Calculated properties

| Formula | System | Method | Remark | Result |
|---|---|---|---|---|
| dissociation of adsorbed SiHBr₃ into adsorbed SiBr₃ and H on Si/Ti-terminated C54 TiSi₂(131) (a < b < c setting) | - | harmonic transition-state theory on r²SCAN+rVV10//rev-vdW-DF2 | the same calculation in rev-vdW-DF2 missed its lab check on barriers; it probably has a faster way to split | log₁₀ of the forward rate constant kf (s⁻¹) at 200 °C 12.3; log₁₀ of the forward rate constant kf (s⁻¹) at 300 °C 12.4; log₁₀ of the forward rate constant kf (s⁻¹) at 400 °C 12.5; log10 kb (s⁻¹ per site, unit coverages) at 300 °C 0.1; log10 of the reaction probability per gas-surface collision at 300 °C 0.0 |
| CH₃OH* → CH₃O* + H* on Mo(321) precovered with 3.0 (CH₃)₃CN/nm² | 1.67 nm² surface supercell | harmonic transition-state theory on optB88-vdW//rev-vdW-DF2 | the same calculation in rev-vdW-DF2 missed its lab check on clean surfaces' barriers; the layer has a lower arrangement that the search missed; the search may have missed a lower arrangement of the layer | log₁₀ of the forward rate constant kf (s⁻¹) at 200 °C 11.3; log₁₀ of the forward rate constant kf (s⁻¹) at 300 °C 11.6; log₁₀ of the forward rate constant kf (s⁻¹) at 400 °C 11.9; log10 kb (s⁻¹ per site, unit coverages) at 300 °C -5.0 |
| surface reaction cyclo[C(CH₂CO)CHCHCHCH](ads) → cyclo[C(CH₂)CHCHCHCH](ads) + CO(ads) on Ir(100) | - | harmonic transition-state theory on optB88-vdW//rev-vdW-DF2 | the same calculation in rev-vdW-DF2 missed its lab check on barriers | log₁₀ of the forward rate constant kf (s⁻¹) at 200 °C 6.5; log₁₀ of the forward rate constant kf (s⁻¹) at 300 °C 7.9; log₁₀ of the forward rate constant kf (s⁻¹) at 400 °C 8.9; log10 kb (s⁻¹ per site, unit coverages) at 300 °C -2.9 |
| the reaction H2O* + Cl* → HCl* + OH* on Si-terminated HfSi(210) (axes b < c < a) | - | harmonic transition-state theory on rev-vdW-DF2 | this method missed its lab check on barriers; freeing the products takes more than this barrier; no saddle was found on the path; a reactant or product has no intact minimum | log10 of the forward rate constant in s⁻¹ at 200 °C, per site at unit coverages 2.9; log10 of the forward rate constant in s⁻¹ at 300 °C, per site at unit coverages 4.9; log10 of the forward rate constant in s⁻¹ at 400 °C, per site at unit coverages 6.3 |
| reaction Ru(CH3)Cp(CO)2* → Ru(CH3)Cp(CO)* + CO* on Ru(0001) precovered with 7.5 CO per nm² | 1.59 nm² surface supercell | harmonic transition-state theory on r²SCAN+rVV10//rev-vdW-DF2 | the same calculation in rev-vdW-DF2 missed its lab check on clean surfaces' barriers; may be too fast, as any rise to the separated fragments isn't counted | log₁₀ of the forward rate constant kf (s⁻¹) at 200 °C 8.7; log₁₀ of the forward rate constant kf (s⁻¹) at 300 °C 9.4; log₁₀ of the forward rate constant kf (s⁻¹) at 400 °C 10.0; log10 of the reactive sticking coefficient at 300 °C, neglecting site blocking by the layer 0.0 |
| the reaction Ni(iPr-dad)2* → Ni(CH3CH(CH3)NCHCHNC(CH3)CH3)(iPr-dad)* + H* on Ni/Si-terminated NiSi(111) precovered with 2.6 H per nm² | 1.54 nm² cell, iPr-dad: 1,4-diisopropyl-1,4-diazabutadiene | harmonic transition-state theory on r²SCAN+rVV10//rev-vdW-DF2 | the same calculation in rev-vdW-DF2 missed its lab check on clean surfaces' barriers; may be too fast, as any rise to the separated fragments isn't counted | log₁₀ of the forward rate constant kf (s⁻¹) at 200 °C 12.9; log₁₀ of the forward rate constant kf (s⁻¹) at 300 °C 12.8; log₁₀ of the forward rate constant kf (s⁻¹) at 400 °C 12.8 |
| Si₂Cl₆* → SiCl₂SiCl₃* + Cl* on Co/Si-terminated CoSi(100) with 3.4 preadsorbed CO per nm² | 1.17 nm² surface supercell | harmonic transition-state theory on optB88-vdW//rev-vdW-DF2 | the same calculation in rev-vdW-DF2 missed its lab check on clean surfaces' barriers; may be too fast, as any rise to the separated fragments isn't counted | log₁₀ of the forward rate constant kf (s⁻¹) at 200 °C 11.6; log₁₀ of the forward rate constant kf (s⁻¹) at 300 °C 11.8; log₁₀ of the forward rate constant kf (s⁻¹) at 400 °C 11.9 |
| reaction RhCp(CO)2* + O* → Rh(CO)2* + cyclo[CH(O)CHCHCHCH]* on Rh(211) | - | harmonic transition-state theory on rev-vdW-DF2 | this method missed its lab check on barriers; a bond is so stretched that an adsorbate may be little more than its pieces; the barrier may be far too high, as the path may not begin at the reactant's lowest pose | log10 of the forward rate constant in s⁻¹ at 200 °C, per site at unit coverages -6.9; log10 of the forward rate constant in s⁻¹ at 300 °C, per site at unit coverages -3.4; log10 of the forward rate constant in s⁻¹ at 400 °C, per site at unit coverages -0.9 |
| the reaction AlH(dmap)* → AlH* + dmap* on Al-terminated Ni2Al3(10-11) | dmap: 1-dimethylamino-2-propoxide | harmonic transition-state theory on rev-vdW-DF2 | this method missed its lab check on barriers; DFT didn't follow the whole path | log₁₀ of the forward rate constant kf (s⁻¹) at 200 °C 3.4; log₁₀ of the forward rate constant kf (s⁻¹) at 300 °C 5.1; log₁₀ of the forward rate constant kf (s⁻¹) at 400 °C 6.3; log10 kb (s⁻¹ per site, unit coverages) at 300 °C 3.5 |
| the reaction AlH(CH3)2* → Al(CH3)2* + H* on Al-terminated θ-CuAl2(001) precovered with 2.2 hfac per nm² | 1.83 nm² cell, hfac: hexafluoroacetylacetonate | harmonic transition-state theory on RPBE//rev-vdW-DF2 | the layer rearranges into a lower form than its reference; the layer has a lower arrangement that the search missed; counts from the reactant's rearranged layer; the search may have missed a lower arrangement of the layer | log₁₀ of the forward rate constant kf (s⁻¹) at 200 °C 7.4; log₁₀ of the forward rate constant kf (s⁻¹) at 300 °C 8.5; log₁₀ of the forward rate constant kf (s⁻¹) at 400 °C 9.2; log10 kb (s⁻¹ per site, unit coverages) at 300 °C 11.7 |
| dissociation of adsorbed cyclo[CH₂CH₂CH₂CH₂CH₂CH] into cyclo[CH₂CH₂CH₂CH₂CHCH]* and H* on Pt(111) | - | harmonic transition-state theory on rev-vdW-DF2 | this method missed its lab check on barriers | log₁₀ of the forward rate constant kf (s⁻¹) at 200 °C 5.5; log₁₀ of the forward rate constant kf (s⁻¹) at 300 °C 6.9; log₁₀ of the forward rate constant kf (s⁻¹) at 400 °C 7.8; log10 kb (s⁻¹ per site, unit coverages) at 300 °C 4.5 |
| Ni(PF₃)₄* → Ni(PF₃)₃* + PF₃* over NiAl(110) terminated by Al and Ni, CH₃ precoverage 2.4 nm⁻² | 1.64 nm² surface supercell | harmonic transition-state theory on r²SCAN+rVV10//rev-vdW-DF2 | the same calculation in rev-vdW-DF2 missed its lab check on clean surfaces' barriers; may be too fast, as any rise to the separated fragments isn't counted | log₁₀ of the forward rate constant kf (s⁻¹) at 200 °C -2.0; log₁₀ of the forward rate constant kf (s⁻¹) at 300 °C 0.7; log₁₀ of the forward rate constant kf (s⁻¹) at 400 °C 2.6; log10 of the reactive sticking coefficient at 300 °C, neglecting site blocking by the layer -11.1 |
| AlHI* → AlI* + H* on D0₂₃-ZrAl₃(110), Al-terminated | - | harmonic transition-state theory on r²SCAN+rVV10//rev-vdW-DF2 | the same calculation in rev-vdW-DF2 missed its lab check on barriers | log₁₀ of the forward rate constant kf (s⁻¹) at 200 °C 10.4; log₁₀ of the forward rate constant kf (s⁻¹) at 300 °C 10.9; log₁₀ of the forward rate constant kf (s⁻¹) at 400 °C 11.3; log10 kb (s⁻¹ per site, unit coverages) at 300 °C 10.9 |
| transfer of CH₃ from adsorbed Al(CH₃) to the Al/Ru-terminated RuAl(110) surface, leaving Al* | - | harmonic transition-state theory on optB88-vdW//rev-vdW-DF2 | the same calculation in rev-vdW-DF2 missed its lab check on barriers | log₁₀ of the forward rate constant kf (s⁻¹) at 200 °C 2.0; log₁₀ of the forward rate constant kf (s⁻¹) at 300 °C 3.7; log₁₀ of the forward rate constant kf (s⁻¹) at 400 °C 4.9; log10 kb (s⁻¹ per site, unit coverages) at 300 °C 8.5 |
| the reaction TiCpCl3* + H* → TiCpCl2* + HCl* on Si/Ti-terminated Ti5Si3(0001) | - | harmonic transition-state theory on r²SCAN+rVV10//rev-vdW-DF2 | the same calculation in rev-vdW-DF2 missed its lab check on barriers; run without spin, with rev-vdW-DF2's change with spin added; the program warned about an electronic state; the path's real top is probably higher; only an estimate, as no saddle converged | log10 of the forward rate constant in s⁻¹ at 200 °C, per site at unit coverages -5.0; log10 of the forward rate constant in s⁻¹ at 300 °C, per site at unit coverages -1.7; log10 of the forward rate constant in s⁻¹ at 400 °C, per site at unit coverages 0.7 |